Simulation summary

Compound  Space group  Functional  Energy of formation [eV per atom]  measured
Nb2AsP  Imm2  PET-MAD-S 1.6 (machine-learned potential)  -0.94  -
zinc arsenide  Pn-3m  PET-MAD-S 1.6 (machine-learned potential)  -0.06  Zn3As2 (phase not stated): formation enthalpy -133.89 kJ/mol (single crystal, 298.15 K)